Calculated properties

Within transition-state theory on optB88-vdW//r2SCAN+rVV10, the reaction O-H* + MoO2Cl2 → O-MoO2Cl* + HCl at a full inhibitor layer of butanethiol (bound by BuSH + OH* → C4H9S* + H2O; 3.8 per nm²) on hydroxylated m-HfO2(-111) (2.3 terminal OH/nm², 2.3 bridging OH/nm²) (1.31 nm² supercell, gas pressure 10 Pa) (remark: not checked against measurements; from a constrained structure, not a true saddle; the inhibitors move aside, over an unknown barrier; the products lie above the transition state; with estimated vibrations) is found to have a decadic logarithm of the rate coefficient in s⁻¹ for reaction out of the adsorbed state at 400 °C of 2.4.